Computed values

Crystal  Symmetry  Case  Theory  Remark  Result
reaction Ir(EtCp)(cod)* → Ir(cyclo[C(CHCH3)CHCHCHCH])(cod)* + H* on Ir(111) precovered with 3.7 NH per nm²  -  1.61 nm² cell, cod: 1,5-cyclooctadiene  harmonic transition-state theory on rev-vdW-DF2  this method missed its lab check on clean surfaces' barriers; the search may have missed a lower arrangement of the layer; may be too fast, as any rise to the separated fragments isn't counted  log10 of the forward rate constant in s⁻¹ (200 °C) 4.1; log10 of the forward rate constant in s⁻¹ (300 °C) 5.7; log10 of the forward rate constant in s⁻¹ (400 °C) 6.8
ZnInGaO4  R3m  platinum incorporated on the indium sublattice (PtIn)  hybrid DFT (HSE06)  a lower state may be missing; a further charge may be stable  highest stable charge 1 e; lowest stable charge 0.00 e